First-principles data

vdW-DF3-opt1 predicts that tetragonal Ga4V2Hf (#139) has an average DOS within approximately ±0.2 eV of the Fermi level of 0.376 states/eV per atom.

PET-OMAD-S (machine-learned potential) gives the neutral V_Nb defect in rhombohedral Nb2CSb (#166) (28-atom cell, μi = μi(pure element)) an E_form of 2.7 eV.

DFT (PBEsol) gives orthorhombic CoIrMnSi (#44) a bulk modulus of 255 GPa.

DFT (r2SCAN) gives HgMg2SeSTe (Cm) a ΔEf of -1.0 eV atom⁻¹.